{"compound": "Hg₅Se₄Te", "space_group": "I4̄m2, tetragonal", "system": "(100) facet, 8.8 Å film", "method": "HSE06", "calculated min. direct gap [eV]": 1.190}
{"compound": "MgI₂O₆", "space_group": "P3, trigonal", "system": "isolated sheet, 1 layer", "method": "PBE+D3(BJ)", "vertical height h between the lowest and highest atoms [Å]": 3.154, "unit-cell edge length a [Å]": 5.781}